Crystal	Symmetry	System	Theory	Remark	Result
methylated amorphous SiO2 (a model of SiOCH), with 2.8 Si-CH3 and 1.4 OH per nm²	-	reaction O-H* + RuCp2 → O-Ru(C5H5)* + CpH (RuCp2 = bis(cyclopentadienyl)ruthenium) at a full inhibitor layer of (dimethylamino)trimethylsilane (bound by SiMe3(NMe2) + H* → SiC3H9* + C2H7N; 0.7 per nm²), 1.45 nm² cell, gas at 10 Pa	transition-state theory on HSE06-D3(BJ)//r2SCAN+rVV10	not checked against measurements; one patch of a glass that a learned potential made; the slab may have a lower form; with estimated vibrations	log10(net TOF / s⁻¹) at 150 °C, without competing reactions -25.9; log10(net TOF / s⁻¹) at 250 °C, without competing reactions -20.2; log10(net TOF / s⁻¹) at 350 °C, without competing reactions -16.7
rhombohedral LAO	#167	fluorine-for-oxygen substitution, global-minimum configuration found for each charge state	HSE06	rough, as the host's stress is far from linear; not checked against measurements	change in charged-state formation energy at EF = VBM, q = +1, hydrostatic ΔV/V = -1.5% 20 meV; change in charged-state formation energy at EF = VBM, q = +1, hydrostatic ΔV/V = +1.5% -22 meV; change in defect formation energy at +2% biaxial strain in the (001) plane for charge state +1, with the Fermi level at the VBM 36 meV; strain-induced shift in formation energy for the lowest-energy defect orientation, uniaxial stress along [100], -1% strain, q = +1, EF = E_VBM 78 meV; strain-induced shift in formation energy for the lowest-energy defect orientation, uniaxial stress along [100], +1% strain, q = +1, EF = E_VBM 30 meV
adsorbed Cl atom on the bare (111) surface of palladium	-	coverage of 0.95 nm⁻²	vdW-DF2	the same calculation in r2SCAN+rVV10 missed its lab check	adsorbate binding energy Eb (more negative = stronger binding) -2.74 eV; ΔE_ads relative to ½ Cl2(g) -1.60 eV
bare Ru(0001)	-	dicarbonyl(cyclopentadienyl)cobalt adsorbed on a full inhibitor layer of bis(dimethylamino)dimethylsilane (bound by SiMe2(NMe2)2 → SiC6H17N2* + ½ H2; 1.9 per nm²), 1.57 nm² cell, gas at 10 Pa	transition-state theory on rev-vdW-DF2//r2SCAN+rVV10	not checked against measurements; it binds more strongly between the inhibitors; with estimated vibrations	log10 of the equilibrium fractional coverage by the intact molecule at 250 °C, ignoring reactions -9.7